First-principles data

Zr₄V₂W₃Re₃ [R-3m] by r²SCAN => ΔH_f -0.29 eV atom⁻¹
Y₇H₂O₇F₅ [R3] by r²SCAN => ΔH_f -3.72 eV atom⁻¹